Simulation summary

monoclinic HfO2 (P21/c), Y on Hf's site next to interstitial F, charge -2, atom: Y with 7 O at 2.19 to 2.42 Å and 1 F at 2.43 Å, part of the defect; r2SCAN meta-GGA; ground-state q_Bader(Y): 2.24 e
the reaction H2O2* → 2 OH* on Co(0001); harmonic transition-state theory on RPBE//rev-vdW-DF2 (remark: only an estimate, as no saddle converged); log10 of the rate constant of the forward reaction in s⁻¹ at 200 °C: 12.4; log10 of the rate constant of the forward reaction in s⁻¹ at 300 °C: 12.6; log10 of the rate constant of the forward reaction in s⁻¹ at 400 °C: 12.8; log10(k_rev/s⁻¹) at 300 °C, per site at unit coverages: -16.9; log10 of the reactive sticking coefficient at 300 °C: -2.6
SiH3N(CH3)2* → N(CH3)2* + SiH3* step on Si-terminated tetragonal-phase MoSi2(112) at a CO pre-coverage of 8.1 nm⁻², cell cross-section 1.24 nm^2; harmonic transition-state theory on rev-vdW-DF2 (remark: this method missed its lab check on clean surfaces' barriers; the layer has a lower arrangement that the search missed; the surface itself rearranges; counts from the reactant's rearranged layer; the top may be too high, as its layer is in a higher form than the reactant's; may include a further rebuilding of the surface; may be too fast, as any rise to the separated fragments isn't counted); decadic logarithm of the reactive sticking coefficient at 300 °C in the absence of blocking by the layer: -23.3
(001)-oriented polar orthorhombic HfO2 (space group Pca2_1) between short-circuited (110)-oriented vanadium electrodes, abrupt single-domain model, 8 cation planes across the film, bcc V lattice-matched to the film by strain, cubic fluorite as the polarization reference; PBEsol on r²SCAN+rVV10 geometries (remark: not checked against measurements); normal component of the electric field within the film (negative if directed against the polarisation): -1.3 MV/cm
C2H2 adsorbed on Si-terminated NiSi2(111) precovered with 15.6 Si per nm², 1.15 nm² cell; rev-vdW-DF2 (remark: the surface itself rearranges; the layer rearranges into a lower form than its reference); minimum adsorbate–surface C–Si distance: 1.89 angstrom; r(C–H) within the adsorbate: 1.10 angstrom; carbon–carbon bond length in the adsorbate: 1.36 angstrom
the gas-phase ion-pair formation e⁻ + MgCl(NiPr2) → Mg(NiPr2)⁺ (rearranged) + Cl⁻ + e⁻; PBE0-D3(BJ)//ωB97X-D3(BJ) (remark: not checked against measurements); thermodynamic threshold (T = 0 K): 7.80 eV
3C-SiC (F-43m) with Cd on 6.25% of the Si sites (3.0×10²¹ cm⁻³), periodic array of neutral dopants, at the undoped r2SCAN lattice, no spin-orbit coupling; LAK on r²SCAN geometries (remark: not checked against measurements); calculated Eg (undoped host): 2.134 eV
aqueous conversion of [TeOF(OH)2]⁻ (seesaw, singlet) to [TeF(OH)4]⁻ (square pyramidal, singlet), reaction balanced with liquid water; PBE0-D3(BJ)/SMD//B3LYP-D4 with no outer waters (remark: not checked against measurements); ΔG° at 25 °C: 25.6 kJ/mol
(0001) face of 4H-SiC with each surface silicon capped by a single OH group, gain peak (mostly the bend of OH bonded to Si) in the infrared difference spectrum (after less before, reacting groups only, field normal to the surface, 20 cm-1 line width) of the step O-H* + Hf(NMe2)4 → O-Hf(NMe2)3* + HNMe2, supercell cross-section 1.0 nm²; r²SCAN+rVV10 (remark: not checked against measurements; an idealized termination; the product may have lower forms); gain in integrated IR intensity per cell, taken as that of one line of matching height: 51 km/mol
the reaction NH3* + Cl* → NH2* + HCl* on Al/Cu-terminated η2-CuAl(001) (axes b < c < a); harmonic transition-state theory on optB88-vdW//rev-vdW-DF2 (remark: the same calculation in rev-vdW-DF2 missed its lab check on barriers); log10(k_rev/s⁻¹) at 300 °C, per site at unit coverages: 8.5
the reaction C2* → 2 C* on Al-terminated D023-ZrAl3(110); rev-vdW-DF2 (remark: this method missed its lab check); reaction barrier measured from the adsorbed reactant: 1.58 eV
the second transition state in the aqueous cleavage of the Si-N bond of SiF3-NHSi(NH2)3 (a cluster model of silicon nitride) by acid hydrolysis with H3O⁺, 3 further explicit waters, etchant at 1 mol/L, associative path; at this point: H transfer; B3LYP-D4/C-PCM; interatomic distance r(Si-N) for the bond to the departing group: 1.734 angstrom; imaginary frequency magnitude: 493 cm^-1
Ga-Zn-O in the amorphous phase (Ga:Zn at. ratio 1:1), O atom (bonded to 1 Ga and 2 Zn at 1.79 to 1.99 Å), sample 4, generated by quenching, no defect introduced; LAK on r²SCAN geometries (remark: such values missed their lab check; a learned potential made the glass; the sign means little, as η is near 1); ¹⁷O NMR quadrupolar coupling parameter C_Q: 4.87 MHz
Al vacancy in the interfacial region of pseudomorphic Al0.5Ga0.5N on GaN(0001), 6.0 Å into Al0.5Ga0.5N from interface 2, N-face GaN (000-1) / Al0.5Ga0.5N, 4-fold N coordination; HISS (remark: one site in one model; the defect moves or rebonds away from this site; not converged with the cell's size; a broken-symmetry spin state; the same calculation in HSE06 missed its lab check); effective correlation energy U for defect charge q = +2: -0.86 eV
tungstia (P21/c, #14), Zn dopant on a W site (Zn_W); r2SCAN meta-GGA (remark: this charge state isn't settled); QTAIM charge of the Zn atom with the defect in the +1 charge state: 1.47 e; QTAIM charge of the Zn atom with the defect in the -1 charge state: 1.48 e; QTAIM charge of the Zn atom with the defect in the -4 charge state: 1.48 e
tantalum(III) nitride (P-62m, #189), Ar bound to the Ta vacancy, symmetry-distinct Ta site of lowest energy, 3 Ar–N and 1 Ar–Ta contacts; r2SCAN meta-GGA; ħω_min of the three Ar normal modes (frozen host): 28 meV; second-lowest of the three local vibrational mode energies of Ar (host atoms fixed): 38 meV; ħω_max of the three Ar modes (fixed host): 38 meV
In-Ga-O in the amorphous phase (In:Ga at. ratio 1:5), Ga atom (bonded to 4 O; to 5 O without the defect; 2.79 Å from the defect) at an O vacancy with one H 2.9 Å away (charge -1; as H on metal; the missing O was bonded to 4 Ga; the metals nearest to the vacant site are Ga at 1.4 Å, Ga at 1.5 Å, Ga at 2.4 Å, Ga at 3.5 Å and Ga at 3.8 Å); LAK on r²SCAN geometries (remark: such values missed their lab check; a learned potential made the glass; metals trap two of the electrons, and in HSE06 such forms are almost never as stable as charge +1); ⁷¹Ga C_Q: 15.4 MHz
thermal ALD of Ir on Ir(211) from Ir(C2H4)2Cp, then CH3OH, doses: 10 Pa for 2 s then 100 Pa for 10 s, with 5 s purges; a mean-field microkinetic model on RPBE//rev-vdW-DF2 (worse than guessing on published processes) (remark: this model missed its lab check; every site acts as a step edge in the model; the precursor already loosens a ligand as it lands; the model has no sink for the precursor's carbon, so any that stays limits growth; no growth of Ir, with solid C favoured; that may be false, as this functional puts deposition too far uphill); net per-cycle Ir growth at 100 °C: 0.00 atoms/nm²; net per-cycle Ir growth at 200 °C: 0.00 atoms/nm²
the aqueous cleavage of the Si-C bond of SiF3-C6H5 (a cluster model of a low-k film, as made or after a plasma) by HF2⁻, 3 further explicit waters, etchant at 1 mol/L, associative path; PBE0-D3(BJ)/SMD//B3LYP-D4 (remark: this method missed its lab check; the change with temperature is unreliable); log10 of the Eyring rate constant per bond (s⁻¹) at 80 °C and 1 M etchant: -1.0
a-InGaZnO (In:Ga:Zn = 1:4:1), Ga atom (bonded to 4 O at 1.78 to 1.93 Å), sample 5, generated by quenching, no defect introduced; r²SCAN with semicore states (remark: such values missed their lab check; a learned potential made the glass); ⁷¹Ga C_Q: -26.3 MHz
gaseous Mo(PMe3)⁻, in loosely held pieces, anion of: (trimethylphosphine)molybdenum; ωB97M-V//ωB97X-D3(BJ); spin multiplicity of the ground state: 6
aqueous conversion of [Zr(C4H3O6)(OH)2(H2O)2]⁻ (capped trigonal prismatic, singlet, ligand bound by 1 alcohol O, 1 alcohol OH and 1 carboxyl O, protonated at coordinated alcohol O) to [Zr(C4H4O6)(OH)3]⁻ (octahedral, singlet, ligand bound by 1 alcohol OH and 2 carboxyl O, protonated at alcohol O and coordinated alcohol O), balanced by liquid water; ligand, in any protonation state: L-tartrate; ωB97M-V/SMD//B3LYP-D4 with 12 explicit outer waters and a learned potential's vibrations (remark: not checked against measurements; unsure by about 10 kJ/mol); ΔG° at 25 °C: 24.0 kJ/mol
wurtzite zinc monoxide, Ga–Li complex (Ga_Zn–Li_Zn), most stable configuration of each charge state; DD-r²SCAN (remark: not checked against measurements); Ω_rel at q = 0: -3.8 Å³; slope of the defect formation energy versus biaxial strain in the (001) plane (tensile positive) for charge state 0: 37 meV/%; lowest slope of formation energy vs. tensile strain among defect orientations, uniaxial stress along [100], charge 0: 9 meV/%; dE_f/dε for uniaxial stress ∥ [100] (ε > 0 in tension, q = 0, max. over orientations): 11 meV/%
In-Zn-O in the amorphous phase (In:Zn at. ratio 1:1), hydroxyl's H at interstitial H (charge +1); r2SCAN meta-GGA (remark: such values missed their lab check, which had only other elements; a learned potential made the glass; some sites aren't minima in HSE06; some sites include a lasting rearrangement of the glass); average absolute value of C_Q(²H) across the 6 O–H sites whose O has 1 In and 2 Zn bonded neighbors: 0.234 MHz; average absolute quadrupolar coupling constant C_Q of H-2, 4 sites with its O bonded to 3 Zn: 0.202 MHz